Computed values

tetragonal intermetallic Ta4VTi5 (P4/mmm); BEEF-vdW; density of states within about 0.2 eV of the Fermi level 1.984 states/eV per atom
rhombohedral TiHfCN (R3m), cell parameters taken from VHfCN; GGA-PBEsol; density of states within about 0.2 eV of the Fermi level 0.277 states/eV per atom; mean Fermi velocity 7.031 10⁵ m/s
monoclinic intermetallic VHg (P21/m); SCAN+rVV10; density of states within about 0.2 eV of the Fermi level 0.746 states/eV per atom; mean Fermi velocity 3.812 10⁵ m/s
monoclinic intermetallic NiAgCu2 (P2/m), +1% (100) biaxial strain; HSE; density of states within about 0.2 eV of the Fermi level 0.279 states/eV per atom; mean Fermi velocity 9.192 10⁵ m/s
hexagonal platinum silicide (Pt5Si) (P-62m); AM05; density of states within about 0.2 eV of the Fermi level 0.896 states/eV per atom
trigonal barium iridium platinum oxide (BaIrPtO6) (P312); GGA-PBEsol; density of states within about 0.2 eV of the Fermi level 0.713 states/eV per atom; spin polarisation near the Fermi level 9.39 %; largest spin moment on one atom 0.671 μB
monoclinic platinum palladium phosphide (PtPd3P) (C2/m), +1% (001) biaxial strain; r²SCAN; density of states within about 0.2 eV of the Fermi level 0.410 states/eV per atom; energy relative to the unstrained cell 3.180 meV/atom; mean in-plane stress, positive in tension 3.238 GPa
monoclinic ordered ScSi1.5Ge0.5 (Pm); MGGAC; density of states within about 0.2 eV of the Fermi level 0.350 states/eV per atom